Calculated properties

ramsdellite TiO2 (Pnma)
functional: r²SCAN+rVV10
net spin moment: 0.0 μ_B/atom

EuNi5 (P6/mmm)
functional: DFT (PBE)
net spin moment: 0.8 μ_B/atom

Cs3FeBr5 (I4/mcm)
functional: DFT (PBE)
net spin moment: 0.0 μ_B/atom

tetragonal TiNbN₂ (I4₁/amd, tetragonal)
functional: DFT (r2SCAN)
net spin moment: 0.0 μ_B/atom

cubic La₃TlN (Pm-3m, cubic)
functional: DFT (PBE)
net spin moment: 0.0 μ_B/atom

tetragonal BaF₂ (P4₂/mnm, tetragonal)
functional: hybrid DFT (HSE06)
net spin moment: 0.0 μ_B/atom

tetragonal LaSbSe (P4/nmm, tetragonal)
functional: DFT (r2SCAN)
net spin moment: 0.0 μ_B/atom

iodide of Millon's base (Hg₂NI)
functional: DFT (r2SCAN)
net spin moment: 0.0 μ_B/atom

orthorhombic PdI₂Br₂ (Cmmm, orthorhombic)
functional: rev-vdW-DF2
net spin moment: 0.0 μ_B/atom

rhombohedral Li₂Th₂Co₁₅ (R-3m, rhombohedral)
functional: DFT (r2SCAN)
net spin moment: 1.2 μ_B/atom

monoclinic MnFe₂S₄ (Pc, monoclinic)
functional: DFT (r2SCAN)
net spin moment: 0.0 μ_B/atom

orthorhombic Li₄BeN₂ (Immm, orthorhombic)
functional: DFT (r2SCAN)
net spin moment: 0.0 μ_B/atom

rock-salt TlBr (Fm-3m)
functional: DFT (r2SCAN)
net spin moment: 0.0 μ_B/atom

orthorhombic SrLaCuCoO₅ (Pmm2, orthorhombic)
functional: DFT (r2SCAN)
net spin moment: 0.0 μ_B/atom

scheelite-type LaAsO₄
functional: DFT (r2SCAN)
net spin moment: 0.0 μ_B/atom

cubic PrYFe₄ (F-43m, cubic)
functional: DFT (r2SCAN)
remark: 4f moments left out
net spin moment: 1.3 μ_B/atom

Pb2(BF4)IF2 (Cm)
functional: optB86b-vdW
net spin moment: 0.0 μ_B/atom

tetragonal Sr₂MnO₃F (I4mm, tetragonal)
functional: DFT (r2SCAN)
net spin moment: 0.0 μ_B/atom

cubic Hf₆Ni₁₄Si₉ (Fm-3m, cubic)
functional: DFT (r2SCAN)
net spin moment: 0.0 μ_B/atom

hexagonal YZnPb (P6₃/mmc, hexagonal)
functional: DFT (r2SCAN)
net spin moment: 0.0 μ_B/atom

monoclinic Cs₃SnF₅ (Cm, monoclinic)
functional: r²SCAN+rVV10
net spin moment: 0.0 μ_B/atom

tetragonal BaTh₂SeS₄ (I4/mcm, tetragonal)
functional: DFT (r2SCAN)
net spin moment: 0.0 μ_B/atom

Bi2MgTiO6 (R3)
functional: DFT (r2SCAN)
net spin moment: 0.0 μ_B/atom

wurtzite HgS (P63mc)
functional: DFT (r2SCAN)
net spin moment: 0.0 μ_B/atom

tetragonal CsAlTiS₄ (I-4, tetragonal)
functional: r²SCANh
net spin moment: 0.0 μ_B/atom

zincblende FeN
functional: DFT (PBEsol)
net spin moment: 0.0 μ_B/atom

orthorhombic BaBi₂ (Cmcm, orthorhombic)
functional: r²SCAN+rVV10
net spin moment: 0.0 μ_B/atom

monoclinic MgSnO₂(OH)₂ (P2₁, monoclinic)
functional: r²SCAN+rVV10
net spin moment: 0.0 μ_B/atom

FePO4 (Cc)
functional: r²SCAN+U
net spin moment: 0.0 μ_B/atom

tetragonal K₂MnPdCl₆ (I4/m, tetragonal)
functional: r²SCAN+U
net spin moment: 0.0 μ_B/atom

hexagonal Ca₃La₃CoBi₂ (P-62m, hexagonal)
functional: DFT (r2SCAN)
net spin moment: 0.1 μ_B/atom

WON (P21/c)
functional: DFT (r2SCAN)
net spin moment: 0.0 μ_B/atom